rubidium sodium tungsten sulfide RbNaWS4 (space group P21/m, monoclinic)
functional: r2SCAN+rVV10
E_hull: 3 meV/atom
E_coh: 4.30 eV/atom
density: 3.63 g cm⁻³
formation energy E_f calculated with spin–orbit coupling (SOC): -1.058 eV/atom

holmium boride HoB6 (space group Pm-3m, cubic)
functional: r²SCAN
formation energy: -0.45 eV/atom

ZrSrTeO6 (space group P312, trigonal)
functional: r²SCAN
volume: 14.9 A^3/atom

ordered ZrIn0.8Al0.2 (space group P4/mmm, tetragonal)
functional: r²SCAN
volume: 21.4 A^3/atom

titanium indium sulfide Ti6In2S (space group P-62m, hexagonal)
functional: r²SCAN
net magnetization: 0.00 μB/atom

thallium tantalum selenide Tl3TaSe4 (space group I-43m, cubic)
functional: r2SCAN+rVV10
average QTAIM charge of Tl: 0.56 e
average QTAIM charge of Ta: 1.80 e
average QTAIM charge of Se: -0.87 e

CoFr2SiO4 (space group Cmc21, orthorhombic)
functional: r2SCAN+U
net magnetization: 0.00 μB/atom

Ta3Ni4Si4 (space group Immm)
functional: r²SCAN
volume-normalised absorption cross-section of a small spherical particle in water over 400–700 nm: 11 μm²/μm³
volume-normalised absorption cross-section of a small spherical particle in water over 700–1350 nm: 5.4 μm²/μm³

RhZn8 (space group I4/mmm)
functional: r²SCAN
bulk modulus B_0: 116 GPa

barium ruthenium iridium oxide Ba20Ru11IrO48 (space group Pm, monoclinic)
functional: r²SCAN
average QTAIM charge of Ba: 1.61 e
average QTAIM charge of Ru: 1.90 e
average QTAIM charge of Ir: 1.61 e
average QTAIM charge of O: -1.14 e

XeF4 (space group P21/c, monoclinic)
functional: r2SCAN with spin–orbit coupling
spin-orbit-induced spin splitting in the valence band: 0.00 meV
VB spin-splitting coefficient α: 0.00 eV Å
spin-orbit-induced spin splitting in the conduction band: 0.00 meV
SOC-induced spin-splitting parameter α (conduction band): 0.00 eV Å

rubidium silver osmium bromide RbAgOsBr6 (space group C2, monoclinic)
functional: r2SCAN+rVV10
electron effective mass at 11° from the a axis: 27 mₑ

layered perovskite Ti3La2K2O10
functional: r²SCAN
electron effective mass m*: 0.68 mₑ

NaAg2AsCl6 (space group R3)
functional: r2SCAN+rVV10
mean Bader basin volume V_Bader of Na: 9.0 Å^3
mean Bader basin volume V_Bader of Ag: 20.8 Å^3
mean Bader basin volume V_Bader of As: 14.1 Å^3
mean Bader basin volume V_Bader of Cl: 28.4 Å^3

NiPd2 (space group C2/m)
functional: r²SCAN
per-atom electron population of the occupied Ni(3d) states: 8.6
mean energy of the filled nickel 3d states measured from the Fermi level: -2.37 eV
per-atom electron population of the occupied Pd(4d) states: 9.3
mean energy of the filled palladium 4d states measured from the Fermi level: -2.81 eV

AuRhSe2 (space group R-3m)
functional: r²SCAN
calculated direct gap E_g^dir: 1.13 eV
calculated energy gap including spin-orbit interaction: 0.17 eV

rubidium lanthanum mercury telluride RbLaHgTe3 (space group Cmcm, orthorhombic)
functional: r2SCAN+rVV10 shifted to the HSE06 gap
calculated E_onset − E_g: 0.15 eV
direct-transition absorption onset at α = 10 × 10⁴ cm⁻¹: 2.74 eV
direct contribution to the absorption coefficient at 589 nm: 3.1 per μm
η_max of an ideal 0.5 μm thick solar cell (direct transitions only): 23.7 %

potassium manganese sulfide K2MnS2 (space group Ibam, orthorhombic)
functional: r2SCAN+rVV10
valence-band separation E_v1 − E_v2 within the VBM spin channel: 0.00 eV

Sr6MgW4O18 (space group P1)
functional: r2SCAN+U
dE_g/dP: -15.6 meV/GPa
calculated bandgap volume deformation potential α_V: 1.33 eV
calculated direct-gap volume deformation potential a_V: 1.57 eV
log-log slope of magnetic moment versus volume: 0.10
K: 85.3 GPa

SrMnTiP3O12 (space group Cc, monoclinic)
functional: r2SCAN+U
electron effective mass m*: 1.60 mₑ

C12H19Cl3N2O (space group P1, triclinic)
functional: r2SCAN+rVV10 shifted to the HSE06 gap
refractive index in the long-wavelength limit: 1.71
high-frequency dielectric constant ε_∞: 2.92
RI at 589 nm: 1.74
long-wavelength Δn: 0.210
Δn at 589 nm: 0.238
ν_d: 29

Nb4AuInC2 (space group P-6m2)
functional: r²SCAN
calculated band-gap energy: 0.00 eV

KEuS2O8 (space group P-3m1, trigonal)
functional: r²SCAN
m_n* parallel to the (001) plane: 5.4 mₑ

Dy-Mn-Sn compound DyMn6Sn6 (space group P6/mmm, hexagonal)
functional: r²SCAN
average QTAIM charge of Dy: 1.47 e
average QTAIM charge of Mn: 0.27 e
average QTAIM charge of Sn: -0.51 e